First-principles data

Task: estimate the rev-vdW-DF2 result for CH3C(CH2)N* → CH3C(CH)N* + H* on Mo(321) (remark: not checked against measurements).
Answer: energy change of the surface reaction, each species adsorbed on its own -0.55 eV

Task: estimate the optB88-vdW//rev-vdW-DF2 result for the reaction RhHF5* + H* → RhF5* + H2* on Rh(111) (remark: this method puts whole depositions too far uphill).
Answer: energy change of the surface reaction, each species adsorbed on its own -0.35 eV

Q: What does rev-vdW-DF2 give for the reaction Ru(dmbd)(CO)3* + O* → Ru(CH3C(CH2)C(CH2)CH2)(CO)3* + OH* on Ru(10-15) (dmbd: 2,3-dimethylbutadiene) (remark: this method puts whole depositions too far uphill)?
A: The energy change of the surface reaction, each species adsorbed on its own is -0.57 eV.

Task: estimate the r2SCAN+rVV10 result for the reaction [C4H10O3Si]H* + RuO4 → [C4H10O3Si]RuO3(OH)* at a full inhibitor layer of butyltrihydroxysilane (bound by Si(nBu)(OH)3 → SiC4H11O3* + H*; 2.8 per nm²), less one molecule per cell, on amorphous SiO2 with a methylated surface, used as a model of SiOCH, having 2.8 Si-CH3 and 1.4 OH per square nanometer (1.45 nm² cell) (remark: not checked against measurements; one patch of a glass that a learned potential made; the slab may have a lower form).
Answer: reaction energy with the products still adsorbed, referenced to the separated reactants 0.25 eV